Calculated properties

P4̄m2 CdZnTe₂(100) [zincblende (110)] on P6₃mc BeO(101̄0) | r²SCAN+rVV10 | work of separation: 0.501 J/m2 | minimum distance across the interface d_min: 2.41 Å | interface dipole barrier: 0.293 eV
P6/mmm TiB2(10-12) on Fm-3m Cu(111), fit 2 | r²SCAN+rVV10 | work of separation: 3.42 J/m2 | minimum distance across the interface d_min: 2.07 Å | Φ(film) − Φ(substrate): -1.54 eV